Crystal, Space group, Case, Functional, Remark, Result
FeF2, C2/m, "(110) surface, 3.7 Å film", WC, not the ground state, ionisation energy 4.92 eV
Ga2MnSbO8, "Cmmm, orthorhombic", -, BEEF-vdW, -, N(E) within ~0.4 eV of EF 0.289 states/eV per atom; spin polarization ratio near the Fermi energy 68.88 %; maximum local spin moment 2.334 μB
CoCdOS, -, "slab model of the (100) surface, ≈11-Å-thick layer with the outermost Cd substituted by Ca, indices in the ordered crystal's lattice basis", r²SCAN, "doubtful: the cells may differ in a second way, such as a distortion that only some of them made, so their differences needn't come from the stated change", N(E) within ~0.2 eV of EF 0.113 states/eV per atom; spin polarization ratio near the Fermi energy -66.70 %; maximum local spin moment 2.453 μB
NbZrSb (100) surface, "Pnma, orthorhombic", film thickness 3.7 Å, mBEEF, -, workfunction 3.59 eV
Pt4La, "I4/mmm, tetragonal", -, GGA-PBEsol, -, mean atomic volume 18.6 Å^3/atom
SnCoNa2O4, "P2/m, monoclinic", "Bi at the Sn position (Bi_Sn), 1 in every 4 substituted", evGW0@r²SCAN, doubtful, calculated largest eigenvalue gap in the neighborhood of the Fermi level 1.122 eV
Zn3Ni4Ge (100) surface, "I4/mmm, tetragonal", film thickness 5.7 Å, HSE, -, N(E) within ~0.2 eV of EF 0.339 states/eV per atom
Al5Co6Ti, "Cmmm, orthorhombic", "neutral Al monovacancy (V_Al) (site 2 of 3), 36-atom supercell, referenced to the pure elements", r²SCAN, -, E_form 3.14 eV
Sn2CuPdLa, "P21/m, monoclinic", -, GGA-PBEsol, -, formation energy from the elements -0.68 eV per atom
Co4NiCu2, R3m, "(11-20) surface, 3.7 Å film", r²SCAN+rVV10, -, workfunction 4.44 eV
A15 SnV3, "Pm-3n, cubic", "Pd at the Sn position (Pd_Sn), 1 in every 8 substituted", HSE, -, N(E) within ~0.4 eV of EF 0.834 states/eV per atom
GaZn7Ag3Sr3, "P-1, triclinic", intermediate defect pair, r²SCAN+SOC, -, N(E) within ~0.4 eV of EF 0.418 states/eV per atom
Zn3S2Te (010) surface, "Imm2, orthorhombic", film thickness 11.9 Å, LDA, doubtful: it includes the strain energy of another functional's geometry, specific surface energy 0.59 J m⁻²
Y4C2Te, -, "(11-20) film, about 7 Å thick (on the ordered crystal's own axes)", GGA-PBEsol, -, lattice constant a 6.399 Å; cell parameter along the b axis 13.37 Å; average nearest-neighbor distance 2.401 Å; thickness between the outermost atoms 6.639 Å
Sn2TiS2Se4, "Cm, monoclinic", "I at the Se position (I_Se) (site 1 of 4), 1 in every 12 substituted", vdW-DF-cx, doubtful: it includes the strain energy of another functional's geometry, substitution energy E_sub -0.73 eV
RhLa2As2, "P63/mmc, hexagonal", -, PET-MAD-S 1.6 (machine-learned potential), -, mean atomic volume 24.5 Å^3/atom
MoW4Nb (11-20) surface, "P3m1, trigonal", film thickness 9.0 Å, MS-B86bl, doubtful: it includes the strain energy of another functional's geometry, specific surface energy 3.23 J m⁻²
ordered Hf1.5Zr0.5CN (11-20) surface, "R3m, rhombohedral", film thickness 6.5 Å, r²SCAN+SOC, doubtful: it includes the strain energy of another functional's geometry, specific surface energy 3.34 J m⁻²
Pd3RuSc4, "P4/mmm, tetragonal", -, SevenNet-0 (machine-learned potential), -, formation energy from the elements -0.87 eV per atom
In6Cu7 (10-11) surface, "R-3m, rhombohedral", film thickness 13.3 Å, GGA-PBEsol, -, workfunction 4.22 eV
MnNa2GeO4, "Pc, monoclinic", -, BEEF-vdW, -, maximum local spin moment 4.392 μB
W3Ti5Si8, Pmm2, "neutral Si vacancy (site 2 of 4), 32-atom cell", GGA-PBEsol, -, N(E) within ~0.4 eV of EF 0.634 states/eV per atom
Zr5P2S4, "R-3m, rhombohedral", "neutral Zr monovacancy (V_Zr) (site 2 of 3), 33-atom supercell, referenced to the pure elements", MACE-MPA-0 (machine-learned potential), doubtful: it includes the strain energy of another functional's geometry, E_form 1.79 eV
Ag7Pt3 (110) surface, "Pmm2, orthorhombic", film thickness 4.6 Å, vdW-DF-cx, doubtful: it includes the strain energy of another functional's geometry, specific surface energy 1.55 J m⁻²